Task: estimate the MACE-MPA-0 (machine-learned potential) result for FeMn2CrTa2 in C2/m, no. 12.
Answer: bulk elastic modulus 224 GPa

Q: What does SevenNet-0 (machine-learned potential) give for NiCo3Nb2Si4 in C222, no. 21?
A: The bulk elastic modulus is 201 GPa.